{"compound": "KLaO₂", "space_group": "R3̄m", "method": "r2SCAN+rVV10", "net magnetization [μ_B/atom]": 0.00}
{"compound": "BiZnNbO₆", "space_group": "P4̄2₁m", "method": "DFT (r2SCAN)", "formation energy [eV atom⁻¹]": -1.81}
{"compound": "Ca₂YRe₂Co₂Si₄", "space_group": "I4̄m2", "method": "DFT (r2SCAN)", "ρ [g/cm^3]": 6.45, "cohesive energy (E_coh) [eV atom⁻¹]": 5.15, "total density of states (TDOS) at E_F [per eV per atom]": 0.577}
{"compound": "Tl₃Zn₂Ta₃O₁₄", "space_group": "R3̄m", "method": "r2SCAN+rVV10", "volume [Å³ per atom]": 12.4}
{"compound": "WSiO₅", "space_group": "I4/m", "method": "r2SCAN+rVV10", "volume [Å³ per atom]": 13.4}
{"compound": "IrPt3Si2", "space_group": "I-42d", "system": "(111) surface", "method": "DFT (r2SCAN)", "surface energy σ [J/m²]": 2.01}
{"compound": "Na₁₄Cd₃Sb₄O₂₀", "space_group": "P1̄", "method": "a learned potential, on a structure that the potential relaxed and DFT didn't", "V_MLIP (MLIP-relaxed geometry, not DFT-relaxed) [Å³ per atom]": 12.12, "E_f (MLIP energy and geometry, not DFT-relaxed) [eV atom⁻¹]": -1.763, "ΔE_MLIP vs. competing phases (MLIP-relaxed, not DFT-relaxed) [meV/atom]": 38}
{"compound": "Os₃AsP₅", "space_group": "Pmn2₁", "method": "r2SCAN+rVV10", "net magnetization [μ_B/atom]": 0.00}
{"compound": "ZrCoAl₅", "space_group": "P4/mmm", "method": "DFT (r2SCAN)", "formation energy [eV atom⁻¹]": -0.49}
{"compound": "Nb₃Co₃CuInSn₂", "space_group": "Imm2", "method": "hybrid DFT (HSE06)", "theoretical energy band gap [eV]": 0.78}
{"compound": "U2ZrN3", "space_group": "P-3m1", "method": "DFT (r2SCAN)", "formation energy [eV atom⁻¹]": -1.69}
{"compound": "Ta3C", "space_group": "P63/mmc", "system": "(20-21) surface", "method": "DFT (r2SCAN)", "surface energy σ [J/m²]": 2.60}